ωB97M-V//ωB97X-D3(BJ) predicts that the gas-phase dissociation WF5(NEt2)⁻ → WF5⁻ + NEt2 (remark: not checked against measurements) has an energy change on dissociation at 0 K of 3.30 eV. HSE06 gives interstitial carbon (C_i) diffusion in wurtzite ZnO (#186) (path: the lowest for long-range travel within one plane, charge +4) (remark: a rival form or path lies close; not checked against measurements) a volume of migration, defined as +∂Em/∂p of -2.1 Å^3, a dE_m/dε for in-plane biaxial strain, (001) plane (ε > 0 in tension) of 62 meV/%, a lowest (signed) strain coefficient of the migration energy among orientations, under uniaxial tension along [100] of 8 meV/% and a highest change in migration barrier per unit tensile strain over all orientations, uniaxial stress along [100] of 22 meV/%.